Computed values

[r2SCAN] LaCuOSe (P4/nmm): bulk modulus = 83 GPa
[r2SCAN] Y4HfN5 (#87), He_i: difference in total cell magnetic moment (with minus without one interstitial He atom) = 0.00 μB